crystal	space group	case	method	remark	surface energy [J/m2]
TaP<sub>2</sub> (tantalum diphosphide)	C2/m, #12	(111) surface plane	r2SCAN meta-GGA	-	1.60
Sr5LaO6	C2/m	(131) surface	r2SCAN meta-GGA	-	0.47
Zr<sub>2</sub>RhAu<sub>3</sub>	P4mm, #99	(111) surface plane	r2SCAN meta-GGA	-	1.51
ferroelectric lithium tantalate	R3c, #161	(01-12) surface plane	r2SCAN meta-GGA	-	1.07
antiperovskite Mg<sub>3</sub>SbN	-	(100) surface plane	r2SCAN meta-GGA	may be polar	1.17
Tl<sub>2</sub>BiSbTe<sub>4</sub>	P2/m, #10	(001) surface plane	r2SCAN+rVV10	-	0.32
LaIr<sub>2</sub>As<sub>2</sub>	P4/nmm, #129	(103) surface plane	r2SCAN+rVV10	-	1.27
Sc<sub>2</sub>NbB<sub>6</sub>	P6/mmm, #191	(20-21) surface plane	r2SCAN meta-GGA	-	3.18
NdGa3(BO3)4	R32	(11-23) surface	r2SCAN meta-GGA	-	1.14
Ca5Sn2As6	Pbam	(100) surface	r2SCAN meta-GGA	-	0.52
CaTiO<sub>3</sub> (calcium titanium oxide)	R-3, #148	(2-1-13) surface plane	r2SCAN+rVV10	-	1.17
LiLaPd2	Pmmn	(121) surface	r2SCAN meta-GGA	-	0.90
Ta<sub>3</sub>Al<sub>2</sub>Si<sub>4</sub>	C2, #5	(110) surface plane	r2SCAN meta-GGA	-	2.18
BeCdGe<sub>2</sub>As<sub>4</sub>	I-4, #82	(110) surface plane	r2SCAN+rVV10	-	0.82
LaCuSi	P63/mmc	(11-24) surface	DFT (PBEsol)	-	1.24
Cu<sub>10</sub>Hg<sub>3</sub>Zn<sub>2</sub>Ge<sub>5</sub>S<sub>20</sub>	C2, #5	(001) surface plane	r2SCAN meta-GGA	may be polar	0.57